{"formula": "transition state of the gas-phase reaction Ru(acac)2(CO) + SiH3NHSiH3 → RuH(N(SiH3)2)(acac)2(CO)", "case": "singlet path; second reactant: a molecular model of an imide bridge; surface modeled: silicon nitride; acac: acetylacetonate", "xc": "ωB97X-D3(BJ)", "imaginary frequency ν‡ (absolute value) [cm^-1]": 201, "C···H separation in the additional bonding contact between the reactants [Å]": 1.37, "Mayer bond order for the additional inter-reactant C-H bond": 0.40, "sum of Hirshfeld charges on the atoms of the first reactant [e]": 0.42}